DFT results

PtCd$_4$ [No. 229] (ISPIN = 1) was studied in DFT-r2SCAN, where its mean atomic volume equals 24.1 Å³ per atom. Within r2SCAN+U+rVV10, BiCo$_2$GaO$_5$ [No. 39] is found to have a mean atomic volume of 11.5 Å³ per atom.